compound  system  method  remark  result
dissociation step Zn(C2H5)(a) → Zn(a) + C2H5(a) on ruthenium (0001)  -  harmonic transition-state theory on RPBE//rev-vdW-DF2  -  log₁₀ of the forward rate constant kf (s⁻¹) at 200 °C 4.4; log₁₀ of the forward rate constant kf (s⁻¹) at 300 °C 5.7; log₁₀ of the forward rate constant kf (s⁻¹) at 400 °C 6.6; 300 °C reverse rate constant per site at unit coverages, log10(k/s⁻¹) 8.0
gas-phase dissociative electron attachment e⁻ + Mo(MeCp)(CO)(NO) → Mo(CO)(NO)⁻ + MeCp  -  ωB97M-V//ωB97X-D3(BJ)  not checked against measurements; spin-contaminated  thermodynamic threshold energy at 0 K 3.39 eV
hydroxylated monoclinic HfO2(-111) with 2.3 terminal and 2.3 bridging OH/nm²  reaction O-Hf(NEtMe)3* + H2O → O-Hf(NEtMe)2(OH)* + HNEtMe (co-reactant's ligand exchange; following O-H* + Hf(NEtMe)4 → O-Hf(NEtMe)3* + HNEtMe; the grafted Hf is bonded to two O of the surface), 1.31 nm² supercell  HSE06-D3(BJ)//r2SCAN+rVV10  not checked against measurements  adsorption energy before reaction, E(adsorbed) − E(separated) -1.23 eV; reaction energy with both reactants and products at infinite separation -0.63 eV; energy of the separated products relative to the separated reactants, at the best site found -0.84 eV; ΔE_rxn from the separated reactants to the adsorbed products, prior to desorption -0.68 eV; desorption energy of the gaseous product 0.04 eV
wurtzite AlN co-doped with Zn on 8.33% of cation sites and O on 8.33% of anion sites  fully relaxed, single Al44Zn4N44O4 SQS, single domain  DFT-PBEsol  not checked against measurements  piezoelectric modulus e33 1.52 C/m²; piezoelectric modulus e31 -0.58 C/m²; piezoelectric modulus e15 -0.34 C/m²; effective e31 of a clamped film -1.05 C/m²
lone silver adatom on otherwise adsorbate-free β-Mo2N(001)  -  transition-state theory on r2SCAN+rVV10 with rev-vdW-DF2's prefactor  this method missed its lab check on barriers; the slab's magnetism may be an artefact  jump rate per path along the easiest diffusion direction at 25 °C 0.30 s⁻¹; jump rate per path along the easiest diffusion direction at 100 °C 140 s⁻¹; jump rate per path along the easiest diffusion direction at 250 °C 150000 s⁻¹; jump rate per path along the easiest diffusion direction at 400 °C 7.6e+06 s⁻¹
amorphous InGaZnO4 quenched at 270 K/ps  O atom (bonded to 2 In and 1 Ga; 3.06 Å from the defect) at an O vacancy holding one H (charge -1; as H on metal; the missing O was bonded to 2 In, 1 Ga and 1 Zn; nearest metals In at 1.9 Å, Ga at 1.9 Å, Zn at 2.0 Å, In at 2.7 Å and Ga at 3.6 Å)  DFT-r2SCAN  not checked against measurements; a learned potential made the glass; it may ionize in a larger cell; metals trap two of the electrons, and in HSE06 such forms are almost never as stable as charge +1; without the cell's charged background, about 0.2 eV higher per unit of positive charge; with the core hole its sign may differ  O 1s binding energy shift in the initial-state approximation, relative to the O mean in the pristine film -0.34 eV; O 1s BE shift (initial state only, same atom, defective minus pristine) -0.16 eV
beta-SiC  P at an interstitial site  DD-RSH-CAM  a lower state may be missing; this method missed its lab check  highest stable defect charge state 5 e
amorphous mixed oxide of indium, gallium and zinc in the atomic proportions 3:2:1  O atom (bonded to 2 In and 1 Ga; 3.26 Å from the defect) at an O vacancy (charge 0; the missing O was bonded to 2 In and 1 Ga; nearest metals In at 1.8 Å, In at 2.3 Å, Ga at 2.6 Å, Ga at 3.0 Å and Ga at 3.3 Å)  DFT-r2SCAN  not checked against measurements; a learned potential made the glass; it may ionize in a larger cell; with the core hole its sign may differ  O 1s binding energy shift in the initial-state approximation, relative to the O mean in the pristine film -0.27 eV; O 1s BE shift (initial state only, same atom, defective minus pristine) 0.16 eV
alpha-quartz SiO2  Fe at an interstitial site, charge +2, spin 2, about C1 symmetry, nucleus: O with 2 Si at 1.65 to 1.68 Å and 1 Fe at 2.21 Å, 2.21 Å from the atom with the most spin  r2SCAN on HSE06 geometries  in a test radical the isotropic part was over 25% off the all-electron value  a_iso(¹⁷O) -10.5 MHz; A_dip(¹⁷O) (A∥ = A_iso + 2A_dip) -1.89 MHz
substitutional Ta at the Al site 4.9 Å below the Al/Sc-terminated Al3Sc(111) surface  -  BEEF-vdW on rescaled rev-vdW-DF2 geometries  the same calculation in rev-vdW-DF2 missed its lab check on pure metals  ΔE_sub (Ta from Ta(s), Al to Al(s)) 1.38 eV
monoclinic (P21/c) ZrO2 with Fe on 18.8% of the cation sites and compensating vacancies on 4.69% of the O sites  stress-free, one quasi-random Zr26Fe6O61 cell  r2SCAN+rVV10  not checked against measurements; an electronic state is unsure  polycrystalline bulk modulus in the Hill approximation 177 GPa; polycrystalline shear modulus in the Hill approximation 78 GPa
the gas-phase dissociation HfCpBr⁺ → HfBr⁺ + Cp  -  ωB97M-V//ωB97X-D3(BJ)  not checked against measurements; spin-contaminated  E_diss at 0 K 5.08 eV